According to DFT-r2SCAN, Ti3NbO8 in P2/m has an average volume per atom of 11 Å^3/atom. At the DFT-r2SCAN level, Ti2CuAl5 in Pbam shows an average volume per atom of 15 Å^3/atom.